We ran r2SCAN+rVV10 on rescaled r2SCAN geometries on interstitial N in W2C (P-31m) (N takes a site of C and pushes that atom out, under 1 bar each of NH3 and H2, if no compound forms) (remark: not checked against measurements; the lowest interstitial has a host atom off its site, which may take a high barrier to reach; in the undisturbed crystal it would dissolve less, bind to vacancies more strongly and perhaps move faster) and found that its log10 of the nitrogen solubility (atoms per host atom) at 100 °C is -18.6, its log10 of the nitrogen solubility (atoms per host atom) at 400 °C is -9.7 and its log10 of the nitrogen solubility (atoms per host atom) at 800 °C is -5.4.
We ran PBEsol on rescaled r2SCAN geometries on N in an interstitial position (N_i) in Ag (Fm-3m, No. 225) (p(NH3) = p(H2) = 1 bar, assuming no compound formation) (remark: the same calculation in r2SCAN missed its lab check on heats of solution) and found that its log10 of the nitrogen solubility (atoms per host atom) at 100 °C is -50.0, its log10 of the nitrogen solubility (atoms per host atom) at 400 °C is -27.0 and its log10 of the nitrogen solubility (atoms per host atom) at 800 °C is -16.1.